Task: estimate the PBE result for the (11-20) surface plane of WC-type NbN (P-6m2) (8.8 Å thick layer) (remark: doubtful: it includes the strain energy of another functional's geometry).
Answer: E<sub>surf</sub> 3.04 J/m^2

Q: What does PBEsol give for the (110) surface of Mg2CdZnO4 (P4mm) (11.0 Å film)?
A: The E<sub>surf</sub> is 0.62 J/m^2.

Q: What does PBEsol give for the (11-20) surface plane of Ga<sub>3</sub>CuCo (P3m1) (4.1 Å thick layer) (remark: doubtful: it includes the strain energy of another functional's geometry)?
A: The E<sub>surf</sub> is 1.34 J/m^2.

Q: What does WC give for the (110) surface plane of osbornite (TiN) (10.3 Å thick layer) (remark: doubtful: it includes the strain energy of another functional's geometry)?
A: The E<sub>surf</sub> is 3.12 J/m^2.

Task: estimate the r2SCAN result for the (100) surface plane of FeLaSi (P4/nmm) (16.2 Å thick layer) (remark: doubtful).
Answer: E<sub>surf</sub> 1.47 J/m^2

Q: What does r2SCAN give for the (0001) surface plane of Fe<sub>4</sub>Mn<sub>3</sub> (R-3m) (5.6 Å thick layer) (remark: doubtful: it includes the strain energy of another functional's geometry)?
A: The E<sub>surf</sub> is 3.17 J/m^2.

Q: What does PBE give for the (100) surface of Pd2Ni3 (C2/m) (11.2 Å film)?
A: The E<sub>surf</sub> is 1.82 J/m^2.

Task: estimate the rev-vdW-DF2 result for the (11-20) surface plane of Pb<sub>3</sub>S<sub>2</sub>Se (P-3m1) (8.4 Å thick layer) (remark: doubtful: it includes the strain energy of another functional's geometry).
Answer: E<sub>surf</sub> 0.44 J/m^2

Q: What does PET-MAD-S 1.6 (machine-learned potential) give for the (10-11) surface plane of α-Zr (P6<sub>3</sub>/mmc) (9.9 Å thick layer)?
A: The E<sub>surf</sub> is 1.77 J/m^2.
Experiment gives Zr (α (hcp), P63/mmc) a mean surface energy of 1.9 J/m².

Q: What does PBE give for the (11-20) surface plane of layered α-AlLiO<sub>2</sub> (7.0 Å thick layer) (remark: doubtful: it includes the strain energy of another functional's geometry)?
A: The E<sub>surf</sub> is 2.12 J/m^2.

Task: estimate the revPBE+D3(BJ) result for the (11-20) surface of LiCuS (P63/mmc) (3.9 Å film) (remark: doubtful: it includes the strain energy of another functional's geometry).
Answer: E<sub>surf</sub> 1.04 J/m^2

Q: What does PBE give for the (010) surface of AuCuSn2 (Imm2) (10.5 Å film) (remark: doubtful: it includes the strain energy of another functional's geometry)?
A: The E<sub>surf</sub> is 0.89 J/m^2.

Task: estimate the PET-OMat-S (machine-learned potential) result for the (11-20) surface plane of ordered AlAs<sub>0.5</sub>Sb<sub>0.5</sub> (R3m) (8.5 Å thick layer).
Answer: E<sub>surf</sub> 0.55 J/m^2

Q: What does PBE give for the (100) surface plane of anatase HfO<sub>2</sub> (4.0 Å thick layer)?
A: The E<sub>surf</sub> is 0.88 J/m^2.

Q: What does PBE give for the (0001) surface of corundum-type In2O3 (R-3c) (4.9 Å film)?
A: The E<sub>surf</sub> is 1.07 J/m^2.

Task: estimate the LDA result for the (110) surface plane of Al<sub>2</sub>CoCu (P4/mmm) (8.0 Å thick layer).
Answer: E<sub>surf</sub> 1.87 J/m^2